compound  space group  case  functional  remark  result
RbZn2Br5  C2  -  GGA-PBEsol  -  θD^el 106.0 K
C6H6BrN  P21/m  -  r²SCAN+rVV10  doubtful  CBM effective mass 4.14 m_e
HfZrNbN3  P3m1  at the lattice parameters of HfTiNbN3  HSE  -  average DOS within approximately ±0.2 eV of the Fermi level 0.263 states/eV per atom
monoclinic tantalum ditelluride  C2/m  biaxially strained by -3% in the (100) plane  r²SCAN+D3(BJ)  -  distance from tantalum to the furthest atom in its first coordination sphere 2.901 angstrom; strain component in the direction normal to (100) 2.980 %